- YSc2B6 (P6/mmm): r²SCAN mean Bader basin volume V_Bader of Y 12.6 Å³, mean Bader basin volume V_Bader of Sc 9.8 Å³, mean Bader basin volume V_Bader of B 10.8 Å³
- orthorhombic RbUWO6 (Imma): r2SCAN+U mean Bader basin volume V_Bader of Rb 31.5 Å³, mean Bader basin volume V_Bader of U 15.5 Å³, mean Bader basin volume V_Bader of W 8.5 Å³, mean Bader basin volume V_Bader of O 16.4 Å³
- rhombohedral Ca4ZnIn2 (R-3m): r²SCAN mean Bader basin volume V_Bader of Ca 17.5 Å³, mean Bader basin volume V_Bader of Zn 32.0 Å³, mean Bader basin volume V_Bader of In 57.5 Å³
- tetragonal Hf2CrZn (P4/mmm): r²SCAN mean Bader basin volume V_Bader of Hf 16.5 Å³, mean Bader basin volume V_Bader of Cr 18.2 Å³, mean Bader basin volume V_Bader of Zn 19.2 Å³
- Zn7Al (P-6m2): r²SCAN mean Bader basin volume V_Bader of Zn 15.2 Å³, mean Bader basin volume V_Bader of Al 11.8 Å³
- tetragonal Ba2NiAsN (P4/mmm): r²SCAN mean Bader basin volume V_Bader of Ba 25.7 Å³, mean Bader basin volume V_Bader of Ni 18.4 Å³, mean Bader basin volume V_Bader of As 35.8 Å³, mean Bader basin volume V_Bader of N 14.7 Å³
- hexagonal Sr2RhAl3 (P63/mmc): r²SCAN mean Bader basin volume V_Bader of Sr 19.0 Å³, mean Bader basin volume V_Bader of Rh 31.8 Å³, mean Bader basin volume V_Bader of Al 20.8 Å³
- rhombohedral Na2AgAcCl6 (R3): r2SCAN+rVV10 mean Bader basin volume V_Bader of Na 9.0 Å³, mean Bader basin volume V_Bader of Ag 20.8 Å³, mean Bader basin volume V_Bader of Ac 25.1 Å³, mean Bader basin volume V_Bader of Cl 33.6 Å³
- hexagonal MnFeSi (P-62m): r²SCAN mean Bader basin volume V_Bader of Mn 10.7 Å³, mean Bader basin volume V_Bader of Fe 11.8 Å³, mean Bader basin volume V_Bader of Si 13.7 Å³
- Fe2RuPt8 (C2/m): r²SCAN mean Bader basin volume V_Bader of Fe 9.6 Å³, mean Bader basin volume V_Bader of Ru 13.3 Å³, mean Bader basin volume V_Bader of Pt 16.3 Å³
- rhombohedral YNb6Cl18 (R-3): r2SCAN+rVV10 mean Bader basin volume V_Bader of Y 14.0 Å³, mean Bader basin volume V_Bader of Nb 13.6 Å³, mean Bader basin volume V_Bader of Cl 27.5 Å³
- cubic Sr2Pd21As6 (Fm-3m): r²SCAN mean Bader basin volume V_Bader of Sr 16.9 Å³, mean Bader basin volume V_Bader of Pd 17.6 Å³, mean Bader basin volume V_Bader of As 13.4 Å³
- MgZr2Mn (P4/mmm): r²SCAN mean Bader basin volume V_Bader of Mg 10.1 Å³, mean Bader basin volume V_Bader of Zr 26.7 Å³, mean Bader basin volume V_Bader of Mn 20.2 Å³
- orthorhombic Ca5In2 (Ibam): r²SCAN mean Bader basin volume V_Bader of Ca 18.7 Å³, mean Bader basin volume V_Bader of In 69.5 Å³
- trigonal GdH3 (gadolinium trihydride) (P-3c1): r²SCAN mean Bader basin volume V_Bader of Gd 15.8 Å³, mean Bader basin volume V_Bader of H 8.1 Å³
- monoclinic Ba3Ag2Te4 (C2/m): r2SCAN+rVV10 mean Bader basin volume V_Bader of Ag 23.1 Å³, mean Bader basin volume V_Bader of Ba 28.7 Å³, mean Bader basin volume V_Bader of Te 44.4 Å³
- hexagonal SrCu3Au2 (P6/mmm): r²SCAN mean Bader basin volume V_Bader of Sr 18.1 Å³, mean Bader basin volume V_Bader of Cu 15.5 Å³, mean Bader basin volume V_Bader of Au 21.7 Å³
- monoclinic CsAm2Cl8 (C2/m): r2SCAN+rVV10 mean Bader basin volume V_Bader of Cs 34.2 Å³, mean Bader basin volume V_Bader of Am 18.3 Å³, mean Bader basin volume V_Bader of Cl 27.6 Å³
- rhombohedral K3B6O10Cl (KBOC) (R3m): r²SCAN mean Bader basin volume V_Bader of K 19.8 Å³, mean Bader basin volume V_Bader of B 1.4 Å³, mean Bader basin volume V_Bader of O 15.1 Å³, mean Bader basin volume V_Bader of Cl 40.4 Å³
- FrMgFeF6 (Imma): r2SCAN+U mean Bader basin volume V_Bader of Fr 40.5 Å³, mean Bader basin volume V_Bader of Mg 4.4 Å³, mean Bader basin volume V_Bader of Fe 7.1 Å³, mean Bader basin volume V_Bader of F 14.7 Å³
- monoclinic Am2TaVO6 (P21/c): r2SCAN+U mean Bader basin volume V_Bader of Am 18.0 Å³, mean Bader basin volume V_Bader of Ta 8.9 Å³, mean Bader basin volume V_Bader of V 9.3 Å³, mean Bader basin volume V_Bader of O 12.1 Å³
- monoclinic CrU2S6 (P21/c): r²SCAN mean Bader basin volume V_Bader of Cr 9.2 Å³, mean Bader basin volume V_Bader of U 18.2 Å³, mean Bader basin volume V_Bader of S 22.9 Å³
- orthorhombic Ca2MnWN4 (Pmn21): r²SCAN mean Bader basin volume V_Bader of Ca 13.1 Å³, mean Bader basin volume V_Bader of Mn 13.0 Å³, mean Bader basin volume V_Bader of W 12.7 Å³, mean Bader basin volume V_Bader of N 17.6 Å³
- monoclinic CaSbO2Br (P21/m): r²SCAN mean Bader basin volume V_Bader of Ca 12.8 Å³, mean Bader basin volume V_Bader of Sb 21.6 Å³, mean Bader basin volume V_Bader of O 15.0 Å³, mean Bader basin volume V_Bader of Br 37.1 Å³
- triclinic C6H8O4Zn (P-1): r2SCAN+rVV10 mean Bader basin volume V_Bader of Zn 11.0 Å³, mean Bader basin volume V_Bader of H 6.7 Å³, mean Bader basin volume V_Bader of C 7.0 Å³, mean Bader basin volume V_Bader of O 16.0 Å³
- orthorhombic Hf3Pt2Si3 (Cmcm): r²SCAN mean Bader basin volume V_Bader of Hf 14.2 Å³, mean Bader basin volume V_Bader of Pt 21.8 Å³, mean Bader basin volume V_Bader of Si 15.1 Å³
- Y2Rh3PdGa4 (P-4m2): r²SCAN mean Bader basin volume V_Bader of Y 15.8 Å³, mean Bader basin volume V_Bader of Rh 22.2 Å³, mean Bader basin volume V_Bader of Pd 19.9 Å³, mean Bader basin volume V_Bader of Ga 15.0 Å³
- tetragonal CsNa2VSe4 (I-42m): r2SCAN+rVV10 mean Bader basin volume V_Bader of Cs 37.8 Å³, mean Bader basin volume V_Bader of Na 11.3 Å³, mean Bader basin volume V_Bader of V 10.9 Å³, mean Bader basin volume V_Bader of Se 43.9 Å³
- tetragonal PdPt5Bi (P4/mmm): r²SCAN mean Bader basin volume V_Bader of Pd 13.6 Å³, mean Bader basin volume V_Bader of Pt 17.9 Å³, mean Bader basin volume V_Bader of Bi 20.4 Å³
- tetragonal La2ScPd3Ga4 (P-4m2): r²SCAN mean Bader basin volume V_Bader of La 22.6 Å³, mean Bader basin volume V_Bader of Sc 12.6 Å³, mean Bader basin volume V_Bader of Pd 23.7 Å³, mean Bader basin volume V_Bader of Ga 19.2 Å³
- orthorhombic VAs (vanadium arsenide) (Cmcm): r²SCAN mean Bader basin volume V_Bader of V 10.7 Å³, mean Bader basin volume V_Bader of As 18.9 Å³
- triclinic Pt6AuB3 (P1): r²SCAN mean Bader basin volume V_Bader of Pt 17.0 Å³, mean Bader basin volume V_Bader of Au 17.4 Å³, mean Bader basin volume V_Bader of B 6.0 Å³